Computed values

compound, symmetry, case, theory, remark, result
tetragonal TiV3, P4/mmm, -, vdW-DF3-opt1, -, elastic Debye temperature 294.1 K
rhombohedral Al3In2P5, R3m, -, GGA-PBEsol, -, energy of formation -0.41 eV per atom
rhombohedral Ge2La2Se, R-3m, applied [0001]–[11-20] shear of +2.25%, r2SCAN+SOC, -, density of states within about 0.2 eV of the Fermi level 0.350 states/eV per atom
tetragonal Ag2Ru5, I4/mmm, -, MACE-MPA-0 (machine-learned potential), -, lowest optical phonon at the zone centre (negative if imaginary) 61.73 cm⁻¹
GaTaO4, F-43m, -, MACE-MPA-0 (machine-learned potential), -, energy of formation -2.53 eV per atom
AuIn, P4/nmm, -, GGA-PBEsol, -, density of states within about 0.4 eV of the Fermi level 0.294 states/eV per atom; highest zone-centre vibration of the computed cell 168.0 cm⁻¹
ZrVSb, I4/mmm, -, GGA-PBEsol, -, elastic constant C33 236.1 GPa; elastic constant C44 40.93 GPa; Poisson's ratio (Hill average) 0.337; longitudinal speed of sound in a polycrystal 5.164 km/s; transverse speed of sound in a polycrystal 2.562 km/s; elastic Debye temperature 321.0 K
trigonal OSe5Zn6, P31m, -, PET-MAD-S 1.6+D3(BJ) (machine-learned potential), -, mean lattice thermal conductivity at 300 K 9.596 W/(m K); lattice thermal conductivity across the c axis at 300 K 9.561 W/(m K); lattice thermal conductivity along the c axis at 300 K 9.667 W/(m K); mean lattice thermal conductivity at 300 K with a single isotope of each element 9.974 W/(m K)
tetragonal MgS2Zn, I-42d, -, HISS, without LO-TO splitting, top optical phonon 360 cm⁻¹
Mg3Hg3Se2S4, Cm, -, r2SCAN+SOC, doubtful: it includes the strain energy of another functional's geometry, energy of formation -0.90 eV per atom
orthorhombic K2Na2Te4Ti, C222, -, GGA-PBEsol, -, lowest optical phonon at the zone centre (negative if imaginary) -25.53 cm⁻¹
tetragonal CoMo2Ta3, P4/mmm, -, HSE, -, elastic constant C33 420.5 GPa; elastic constant C44 31.37 GPa; Poisson's ratio (Hill average) 0.378; longitudinal speed of sound in a polycrystal 4.817 km/s; transverse speed of sound in a polycrystal 2.132 km/s; elastic Debye temperature 285.7 K